At the GGA-PBE level, rock-salt titanium mononitride(110) in Fm-3m (7.5 Å thick) shows a work function of 3.05 eV. When TiN (Fm-3m) is measured, the work function is 4.7 eV.
At the r2SCAN meta-GGA level, hcp nickel(0001) in P63/mmc (4.0 Å thick) (remark: doubtful: the cells may be in different spin or electronic states, so their differences needn't come from the stated change) shows a magnetic moment of 0.72 μB/atom.